formula & symmetry & case & method & remark & result \\
\hline
La4O3Te3 & P2/m & - & MACE-MPA-0 (machine-learned potential) & without LO-TO splitting & top optical phonon 337 cm⁻¹ \\
Pt6GeSi & P4/mmm, tetragonal & at 1.5 GPa & GGA-PBEsol & - & density of states within about 0.2 eV of the Fermi level 0.364 states/eV per atom \\